Computed values

1. Al3Ni2 (P-3m1), carbon trapped by the nickel vacancy, C coordinated by 4 Al: r²SCAN (remark: not checked against measurements) Eb of interstitial C to the vacancy (no ZPE, Eb > 0 for attraction) 1.11 eV, interstitial C–vacancy binding energy including zero-point energy (positive = attractive) 1.15 eV
2. trinickel aluminide (Ni3Al) (Pm-3m), carbon trapped by the aluminum vacancy, C coordinated by 6 Ni: r2SCAN+rVV10 on rescaled r2SCAN geometries (remark: not checked against measurements; run without spin, though r2SCAN would give the crystal moments) Eb of interstitial C to the vacancy (no ZPE, Eb > 0 for attraction) 0.19 eV, trapping energy of interstitial carbon at the vacancy (positive if trapping is favourable, including r2SCAN zero-point energy) 0.19 eV
3. iridium monosilicide (IrSi) (Pnma), carbon trapped by the silicon vacancy, C coordinated by 4 Ir: RPBE on rescaled r2SCAN geometries (remark: not checked against measurements) Eb of interstitial C to the vacancy (no ZPE, Eb > 0 for attraction) 1.68 eV, trapping energy of interstitial carbon at the vacancy (positive if trapping is favourable, including r2SCAN zero-point energy) 1.70 eV
4. titanium trialuminide (TiAl3) (I4/mmm), carbon trapped by the titanium vacancy, 4 Al and 1 Ti around the carbon atom: r2SCAN+rVV10 on rescaled r2SCAN geometries (remark: not checked against measurements; a site further from the vacancy may bind it more) Eb of interstitial C to the vacancy (no ZPE, Eb > 0 for attraction) -0.37 eV, trapping energy of interstitial carbon at the vacancy (positive if trapping is favourable, including r2SCAN zero-point energy) -0.36 eV
5. NiAl (Pm-3m), C trapped at a vacancy of Al, C next to 5 Ni and 1 Al, host Ni displaced off the lattice sites: r2SCAN+rVV10 on rescaled r2SCAN geometries (remark: not checked against measurements; the lone vacancy reconstructs, with one Ni atom moved from its own site to a site of Al) Eb of interstitial C to the vacancy (no ZPE, Eb > 0 for attraction) 1.33 eV, trapping energy of interstitial carbon at the vacancy (positive if trapping is favourable, including r2SCAN zero-point energy) 1.34 eV
6. vanadium metal (V) (Im-3m), C bound to a monovacancy, C coordinated by 6 V: r2SCAN+rVV10 on rescaled r2SCAN geometries (remark: not checked against measurements; run without spin, though r2SCAN would give the crystal moments) Eb of interstitial C to the vacancy (no ZPE, Eb > 0 for attraction) 0.38 eV, trapping energy of interstitial carbon at the vacancy (positive if trapping is favourable, including r2SCAN zero-point energy) 0.38 eV
7. cobalt monosilicide (CoSi) (P213), carbon trapped by the cobalt vacancy, 2 Co and 4 Si around the carbon atom: PBEsol on rescaled r2SCAN geometries (remark: not checked against measurements) Eb of interstitial C to the vacancy (no ZPE, Eb > 0 for attraction) 0.77 eV, trapping energy of interstitial carbon at the vacancy (positive if trapping is favourable, including r2SCAN zero-point energy) 0.79 eV
8. tantalum metal (Ta) (Im-3m), C bound to a monovacancy, C coordinated by 6 Ta: r2SCAN+rVV10 on rescaled r2SCAN geometries (remark: not checked against measurements) Eb of interstitial C to the vacancy (no ZPE, Eb > 0 for attraction) 0.45 eV, trapping energy of interstitial carbon at the vacancy (positive if trapping is favourable, including r2SCAN zero-point energy) 0.45 eV
9. platinum dialuminide (PtAl2) (Fm-3m), carbon trapped by the platinum vacancy, C coordinated by 8 Al: r2SCAN+rVV10 on rescaled r2SCAN geometries (remark: not checked against measurements; a lower, broken-up form of the interstitial isn't counted) Eb of interstitial C to the vacancy (no ZPE, Eb > 0 for attraction) 2.85 eV, trapping energy of interstitial carbon at the vacancy (positive if trapping is favourable, including r2SCAN zero-point energy) 2.92 eV
10. palladium (Pd) (Fm-3m), C bound to a monovacancy, C coordinated by 5 Pd: RPBE on rescaled r2SCAN geometries (remark: not checked against measurements; run without spin, though r2SCAN would give the crystal moments; a site further from the vacancy may bind it more) Eb of interstitial C to the vacancy (no ZPE, Eb > 0 for attraction) 0.03 eV, trapping energy of interstitial carbon at the vacancy (positive if trapping is favourable, including r2SCAN zero-point energy) 0.02 eV
11. Ir (Fm-3m), C trapped at a vacancy, C next to 5 Ir: r2SCAN+rVV10 on rescaled r2SCAN geometries (remark: not checked against measurements) Eb of interstitial C to the vacancy (no ZPE, Eb > 0 for attraction) 1.16 eV, trapping energy of interstitial carbon at the vacancy (positive if trapping is favourable, including r2SCAN zero-point energy) 1.16 eV
12. wolfram (W) (Im-3m), C bound to a monovacancy, C coordinated by 5 W: PBEsol on rescaled r2SCAN geometries (remark: not checked against measurements) Eb of interstitial C to the vacancy (no ZPE, Eb > 0 for attraction) 2.17 eV, trapping energy of interstitial carbon at the vacancy (positive if trapping is favourable, including r2SCAN zero-point energy) 2.20 eV
13. CoAl (Pm-3m), C trapped at a vacancy of Co, C next to 1 Co and 4 Al: r2SCAN+rVV10 on rescaled r2SCAN geometries (remark: not checked against measurements; run without spin, though r2SCAN would give the crystal moments) Eb of interstitial C to the vacancy (no ZPE, Eb > 0 for attraction) 0.44 eV, trapping energy of interstitial carbon at the vacancy (positive if trapping is favourable, including r2SCAN zero-point energy) 0.48 eV